First-principles data

(10-10) InSc2Te surface [No. 194] by r2SCAN (remark: on (10−10), N next to Sc, H to In and Sc) → final-state energy for NH3 dissociation onto adjacent sites (r2SCAN) -1.05 eV
(101) Sr5O4 surface [No. 87] by r2SCAN → surface energy σ 0.63 J/m²
Pt3MoSi4 [No. 62], B interstitial (B_i) by r2SCAN → interstitial boron binding energy -2.12 eV, volume change on inserting one B atom 5.2 Å³, change in total magnetic moment of the cell on adding one B atom 0.00 μB
Al3Mn4Sc2C3 [No. 15] by r2SCAN+rVV10 → mean atomic volume 12.4 Å³/atom
BiNiYO [No. 129] by r2SCAN → mass per unit volume 8.16 g/cm3, energy above the lowest-energy combination of other phases 168 meV/atom, cohesion energy 5.15 eV atom⁻¹, density of states at the Fermi energy 0.51 per eV per atom
Al6Mn6Lu [No. 44] by r2SCAN → incompressibility 91 GPa
(100) In7BiSi8O28 surface [No. 5] by r2SCAN → surface energy σ 1.05 J/m²
InNi2Zr2 [No. 127] by r2SCAN → degree of elongation of the equilibrium particle shape 1, degree of flatness of the equilibrium particle shape 1.075, percentage of total facet area from the dominant form in the equilibrium morphology 40 %, average surface energy of the equilibrium crystal shape 1.80 J/m², formation energy of a 5 nm nanoparticle -0.305 eV atom⁻¹, Wulff crystal sphericity 0.96
InSn2I5 [I4/mcm] by r2SCAN+rVV10 → mass per unit volume 5.60 g/cm3, energy above the lowest-energy combination of other phases 12 meV/atom, cohesion energy 2.62 eV atom⁻¹
Pb4Sc10C3 [No. 139] by r2SCAN → E_f -0.80 eV atom⁻¹
Ta3HfMg2N6 [No. 193] by r2SCAN → mass per unit volume 11.29 g/cm3, energy above the lowest-energy combination of other phases -19 meV/atom, cohesion energy 6.71 eV atom⁻¹, density of states at the Fermi energy 0.19 per eV per atom
Na3Sr3Bi2P [P-62m] by r2SCAN+rVV10 → hydrogenic donor ionization energy E_D 8.0 meV, effective donor Bohr radius a_D 59.5 angstrom, total (electronic + ionic) dielectric constant ε_0 for screening of a point charge 15.1